Simulation summary

compound, system, theory, remark, shift of the vacuum level from the unmodified surface (against the potential deep in the slab) [eV]
"α-quartz SiO₂(0001) with 9.7 geminal silanols per nm², following F-for-OH substitution at 6.3 per nm²", surface unit cell of 1.44 nm², HSE06//r²SCAN+rVV10, -, 0.51
"initially bare amorphous HfO2, after adsorbing 15.1 HF per nm²", 1.20 nm² cell, HSE06//r²SCAN+rVV10, "a rebuilt layer, which a real surface needn't reach; one patch of a glass that a learned potential made", 0.44
"Si(100)-(2×1), with one OH and one H on each dimer, and every OH on the same side of the row, after replacing 0.8 OH per nm² by Cl", 1.18 nm² cell, rev-vdW-DF2//r²SCAN+rVV10, r2SCAN+rVV10 missed its lab check on level shifts, 0.37